Computed values

Task: estimate the r²SCAN+rVV10 result for a free-standing (001) slab of monoclinic (P21/c) HfO₂ with 6 cation layers (26 Å² surface cell, 1 × (one O swapped for 2 F) on each of the top and bottom faces) (remark: not checked against measurements).
Answer: mean bond length of F bound to 2 cations (at the surface) 2.13 Å, mean Bader charge of F bound to 2 cations (at the surface) -0.75 e, mean bond length of O bound to 2 cations (at the surface) 1.96 Å, mean Bader charge of O bound to 2 cations (at the surface) -1.23 e, mean bond length of O bound to 3 cations (at the surface) 2.08 Å and mean Bader charge of O bound to 3 cations (at the surface) -1.30 e

Q: What does r²SCAN+rVV10 give for a t-Hf₀.₅Zr₀.₅O₂ (110) slab in vacuum (P42/nmc, 6 cation layers) (orientation referred to a 3.6 Å × 3.6 Å × 5.2 Å cell, cation planes alternately Hf and Zr, 2 surface O per 26 Å² on each face replaced with 2 F apiece) (remark: not checked against measurements; it may have no barrier to the lower form; only metastable)?
A: The mean bond length of F bound to 2 cations (at the surface) is 2.11 Å, the mean Bader charge of F bound to 2 cations (at the surface) is -0.74 e, the mean bond length of O bound to 3 cations (at the surface) is 2.10 Å and the mean Bader charge of O bound to 3 cations (at the surface) is -1.32 e.